Calculated properties

[LDA] SnS2 (tin disulfide), ultrathin sheet, 2L, θ = 180°, S atop S: E_vac − E_VBM = 6.9 eV
[HSE] InS, sheet, two layers, turned 180°, S over In: E_vac − E_VBM = 6.6 eV
[r2SCAN+rVV10] WSSe, ultrathin sheet, parallel-stacked bilayer with Se in the hollow position (remark: doubtful): E_vac − E_VBM = 5.8 eV
[GGA-PBE] MoTe2 (molybdenum ditelluride), ultrathin sheet, parallel-stacked bilayer with Te in the hollow position (remark: doubtful): E_vac − E_VBM = 4.8 eV